Simulation summary

| compound | space group | theory | volume [Å³ per atom] |
|---|---|---|---|
| orthorhombic Mn2SrGe2 | Fmmm | HSE06 | 21.6 |